Within DFT-PBEsol, orthorhombic GeSi3O8 (Immm, orthorhombic) (+3% biaxial strain in the (010) plane) (remark: without LO-TO splitting) is found to have a maximum zone-center phonon frequency (no LO-TO splitting) of 855 cm-1.